[HSE06 (relaxed in HSE06)] oxygen interstitial defect in a-In-Ga-O, In/Ga = 3/1, site whose q = 0 optimized structure is a peroxide, cation distances 2.04 Å (Ga) and 2.14 Å (In) for one O, 2.16, 2.32 and 2.40 Å (all In) for the other, n-type limit with E_F at the CBM, ½O2 reservoir (remark: a learned potential made the glass; not checked against measurements, and a related check on crystals missed; one site in one model): formation energy in charge state 0 = 0.95 eV, formation energy in charge state -1 = 1.00 eV, formation energy in charge state -2 = -0.04 eV
[r2SCAN+rVV10//rev-vdW-DF2] CH2CCH* on mixed Ru/Si-terminated RuSi(110) (CsCl structure) (remark: the same calculation in rev-vdW-DF2 missed its lab check): energy of formation from CH4(g) and H2(g) = 4.09 eV
[rev-vdW-DF2] CH3C(O)2CHC(CH2)O/Ru(10-11) (remark: this method missed its lab check): formation energy relative to CH4(g), H2O(g) and H2(g) = 3.44 eV
[r2SCAN meta-GGA] Si vacancy near the interface of pseudomorphic Si0.75Ge0.25 on Si(001), 2.1 Å into the Si0.75Ge0.25 from interface 1, at a site bonded to 4 Si, Fermi level at the VBM of Si0.75Ge0.25, against Si (remark: one site in one model; a nearby site is lower; a lower state of another sort isn't counted; not checked against measurements): defect formation energy in charge state +2 = 4.32 eV, defect formation energy in charge state +1 = 4.03 eV, defect formation energy in charge state 0 = 3.78 eV
[r2SCAN meta-GGA] interstitial oxygen in amorphous indium gallium zinc oxide (In:Ga:Zn = 1:1:4), at a site where it rests at charge 0 as a peroxide ion, with O bonded to Zn at 2.09 Å, Zn at 2.48 Å, In at 2.58 Å, and O bonded to Zn at 2.07 Å, In at 2.20 Å, In at 2.23 Å, Fermi level at the conduction band minimum, against ½O2 (remark: a learned potential made the glass; not checked against measurements, and a related check on crystals missed; one site in one model): formation energy in charge state 0 = 0.92 eV, formation energy in charge state -2 = -0.55 eV
[r2SCAN+rVV10//rev-vdW-DF2] SiClCH3/Ir(111) (remark: the same calculation in rev-vdW-DF2 missed its lab check): formation energy ΔE_f with respect to gaseous CH4, SiH4, HCl and H2 = -3.13 eV
[HSE06 hybrid DFT] silicon monovacancy near the interface of SiO2 with the (110) face of silicon, 4.7 Å inside the Si as measured from interface 1, site with 4 bonds to Si, E_F = 0 (VBM of Si), relative to elemental Si (remark: one site in one model; not checked against measurements): defect formation energy in charge state 0 = 4.02 eV, defect formation energy in charge state -1 = 4.77 eV, defect formation energy in charge state -2 = 5.79 eV
[r2SCAN meta-GGA] interstitial oxygen in amorphous InGaZnO4 quenched at 270 K/ps, at a site where it rests at charge 0 as a peroxide ion, with O bonded to Ga at 2.05 Å, and O bonded to Zn at 1.98 Å, In at 2.28 Å, In at 2.29 Å, Fermi level at the conduction band minimum, against ½O2 (remark: a learned potential made the glass; not checked against measurements, and a related check on crystals missed; one site in one model): formation energy in charge state 0 = 1.05 eV
[r2SCAN+rVV10//rev-vdW-DF2] SiClOC(CH3)(CHC(CH3)(O)) adsorbed on Sc/Si-terminated ScSi(010) (axes c < a < b) (remark: the same calculation in rev-vdW-DF2 missed its lab check; the program warned about an electronic state): formation energy referenced to gas-phase CH4, H2O, SiH4, HCl and H2 = 1.33 eV
[optB88-vdW//rev-vdW-DF2] SiClF2 adsorbed on δ-Ni2Si(100) (b < a < c setting) with Ni termination (remark: the same calculation in rev-vdW-DF2 missed its lab check): formation energy ΔE_f with respect to gaseous HF, SiH4, HCl and H2 = -4.85 eV
[HISS] interstitial molecular N2 in amorphous In-Ga-Zn-O with In:Ga:Zn of 1:3:2, E_F = E_CBM, with respect to N2(g), site bordering a void, geometry at charge 0: N2 molecule, both N atoms without metal bonds (remark: a learned potential made the glass; not checked against measurements; without dispersion; one site in one model): formation energy in charge state 0 = 1.45 eV
[r2SCAN meta-GGA] oxygen interstitial defect in a-In-Ga-O, In/Ga = 2/1, at a site where it rests at charge 0 as a peroxide ion, with O bonded to In at 2.26 Å, In at 2.35 Å, and O bonded to Ga at 1.93 Å, In at 2.21 Å, In at 2.40 Å, Fermi level at the conduction band minimum, against ½O2 (remark: a learned potential made the glass; not checked against measurements, and a related check on crystals missed; one site in one model): formation energy in charge state 0 = 0.96 eV
[r2SCAN+rVV10//rev-vdW-DF2] CHCHCHCHCC/Mo(110) (remark: the same calculation in rev-vdW-DF2 missed its lab check): energy of formation from CH4(g) and H2(g) = 4.95 eV
[HISS] interstitial-type H defect near the boundary of non-crystalline Al2O3 on non-crystalline InGaZnO4, on the a-InGaZnO4 side, 4.7 Å from interface 1, bonds: 1 O at charge +1, 1 In and 1 Zn at charge -1, Fermi level at the valence band maximum of a-InGaZnO4, chemical potential from H2 molecules (remark: one site in one model; includes a wider rearrangement of the stack; not converged with the cell's size; not checked against measurements): defect formation energy in charge state +1 = -4.10 eV
[HSE06 hybrid DFT] oxygen interstitial (O_i) in amorphous In2O3, at a site where it rests at charge 0 as a peroxide ion, with O bonded to In at 2.17 Å, In at 2.46 Å, In at 2.46 Å, and O bonded to In at 2.12 Å, In at 2.22 Å, Fermi level at the conduction band minimum, against ½O2 (remark: a learned potential made the glass; not checked against measurements, and a related check on crystals missed; a single hole may be bound too weakly; one site in one model; includes a lasting rearrangement of the glass): formation energy in charge state -1 = 0.99 eV
[HSE06 hybrid DFT] N-for-O substitution in amorphous In-Ga oxide with 1 In to every 1 Ga, Fermi level at the conduction band edge, reference states ½N2 and ½O2, oxygen site with original nearest neighbors Ga (2.02 Å) and In (2.09, 2.17, 2.33 Å) (remark: a learned potential made the glass; not checked against measurements, and a related check on crystals missed; a single hole may be bound too weakly; one site in one model): formation energy in charge state 0 = 4.82 eV
[r2SCAN+rVV10//rev-vdW-DF2] NH2 adsorbed on tetragonal MoSi2(110) with mixed Mo/Si termination (remark: the same calculation in rev-vdW-DF2 missed its lab check): energy of formation from NH3(g) and H2(g) = -0.91 eV
[rev-vdW-DF2] CHCHCHCCH on Al-terminated θ-CuAl2(001) (remark: this method missed its lab check): energy of formation from CH4(g) and H2(g) = 5.42 eV
[optB88-vdW//rev-vdW-DF2] Hf(cyclo[CCHCHCHCH]) adsorbed on Si-terminated HfSi(210) (axes b < c < a) (remark: the same calculation in rev-vdW-DF2 missed its lab check): formation energy (reference species: Hf(s), CH4(g), H2(g)) = 5.03 eV
[HSE06 (relaxed in HSE06)] a-InGaZnO (In:Ga:Zn = 1:3:6) with one O atom replaced by F, O site, pre-defect bonds 1.82/1.90 Å to Ga and 2.02 Å to Zn, E_F = E_C, vs. ½F2 and ½O2 (remark: a learned potential made the glass; not checked against measurements; one site in one model; a lower form of another sort isn't counted): formation energy in charge state -1 = 0.25 eV
[HSE06 hybrid DFT] oxygen vacancy near the GeO2/Ge(001) interface, 0.8 Å into the Ge from interface 2, at a site bonded to 2 Ge, Fermi level at the VBM of Ge, against O2 molecules (remark: one site in one model; not checked against measurements): defect formation energy in charge state 0 = 3.01 eV
[RPBE//rev-vdW-DF2] adsorbed cyclo[C(CHCH2)CCHCHCH] on the Si-terminated IrSi(011) surface (axes b < a < c) (remark: the same calculation in rev-vdW-DF2 missed its lab check): energy of formation from CH4(g) and H2(g) = 9.42 eV
[RPBE//rev-vdW-DF2] SiFCH3/Ti5Si3(0001) with mixed Si/Ti termination (remark: the same calculation in rev-vdW-DF2 missed its lab check; its magnetic state may differ from rev-vdW-DF2's; the program warned about an electronic state): formation energy ΔE_f with respect to gaseous CH4, SiH4, HF and H2 = -1.30 eV
[r2SCAN meta-GGA] interstitial O in amorphous In-Ga oxide (In:Ga = 1:2), at a site where it rests at charge 0 as a peroxide ion, with O bonded to Ga at 1.95 Å, In at 2.31 Å, In at 2.54 Å, and O bonded to In at 2.19 Å, In at 2.22 Å, In at 2.49 Å, Fermi level at the conduction band minimum, against ½O2 (remark: a learned potential made the glass; not checked against measurements, and a related check on crystals missed; a single hole may be bound too weakly; one site in one model): formation energy in charge state -1 = -0.66 eV